crystal; space group; functional; remark; enthalpy of formation [eV atom⁻¹]
PdTaS2; R-3m; DFT (r2SCAN); -; -0.83
AsTeS2; P1; optB86b-vdW; doubtful: it includes the strain energy of another functional's geometry; -0.09
AlFeGe; P4/nmm; PET-OMat-S (machine-learned potential); -; -0.24
AlGaPd; F-43m; DFT (r2SCAN); -; -0.55
Al2Fe3Si; P4/mmm; DFT (PBEsol); doubtful: it relaxed to a cell whose proportions differ from the given one's by over 8%; -0.49
vacancy-ordered double perovskite RuCs2Br6; -; DFT (LDA); doubtful: it includes the strain energy of another functional's geometry; -1.28
Zn2SnSe3S; Cm; hybrid DFT (HSE06); -; -0.66
VZrSb; I4/mmm; DFT (LDA); doubtful: it includes the strain energy of another functional's geometry; -0.45
Cd3MgS3Se; Pm; MS1; -; -0.86
Co2GeS4; I-42m; hybrid DFT (HSE06); doubtful: it includes the strain energy of another functional's geometry; -0.70
ZnNiSr2N; P4/mmm; hybrid DFT (HSE06); -; -0.24
CsKO2; C2/c; MACE-MPA-0 (machine-learned potential); -; -1.11
AgTi3; Pm-3n; DFT (r2SCAN); -; 0.02
Cu2RuBr6; R-3; TM; doubtful: it includes the strain energy of another functional's geometry; -0.45
ZnCoSi; P21/m; DFT (PBEsol); -; -0.30
IrRuSrSe6; P312; OFR2; -; -0.53
La6Sb3Se2S; C2/m; DFT (PBEsol); -; -1.64
Hf3Nb3Au2; R32; WC; -; -0.27
SnTl2Se2O8; R-3m; SevenNet-l3i5 (machine-learned potential); -; -0.85
AlIn4PAs4; R3m; r2SCAN+rVV10; -; -0.39
AuNb; Cmme; PET-MAD-S 1.6 (machine-learned potential); -; -0.12
Zn4MgTe5; I-4m2; hybrid DFT (HSE06); doubtful: it includes the strain energy of another functional's geometry; -0.70
InNi6Ti; P4/mmm; hybrid DFT (HSE06); doubtful: it includes the strain energy of another functional's geometry; -0.24
TaMo2Si6; C222; DFT (PBEsol); -; -0.56